Simulation summary

| Crystal | Symmetry | System | Theory | Result |
|---|---|---|---|---|
| trigonal Ag1 Ba6 P2 | P3̄1m | - | r2SCAN+rVV10 | electric field gradient Vzz at P 0.38 ×10²¹ V/m²; EFG asymmetry (P) 0.00 |
| rhombohedral Au1 Cr1 Te2 | R3̄m | - | r2SCAN with spin–orbit coupling | magnetic anisotropy constant K 0.64 MJ/m³; magnetic anisotropy energy (MAE) 0.45 meV per magnetic atom |
| tetragonal Ca2 Cu1 Sr1 | P4/mmm | - | r2SCAN | magnetic moment per atom 0.0 μB per atom |
| triclinic Mo1 Nb2 O8 | P1 | molybdenum interstitial (Moᵢ) | r2SCAN with HSE06 band edges | (5+/4+) CTL above the VBM 2.03 eV; (5+/4+) CTL below the CBM 1.27 eV |